Computed values

According to LAK on r2SCAN geometries, an O atom (bonded to 2 In and 1 Zn; to 3 In and 1 Zn without the defect; 2.11 Å from the defect) at an O vacancy holding one H (charge +1; as H on metal; the missing O was bonded to 2 In and 2 Zn; nearest metals Zn at 1.7 Å, In at 2.3 Å, Zn at 2.4 Å, In at 2.8 Å and Zn at 4.3 Å) in reduced-density amorphous InGaZnO4 (ρ = 5.24 g cm⁻³) (remark: such values missed their lab check; a learned potential made the glass; includes a lasting rearrangement of the glass) has a C_Q (e²qQ/h) of ¹⁷O of 5.26 MHz.
According to r²SCAN, an O atom (bonded to 3 Ga at 1.83 to 2.01 Å) in amorphous form of Ga2O3 (melt-quench model no. 3, without defects) (remark: such values missed their lab check; a learned potential made the glass) has a C_Q (e²qQ/h) of ¹⁷O of 5.91 MHz and an EFG tensor asymmetry of 0.46.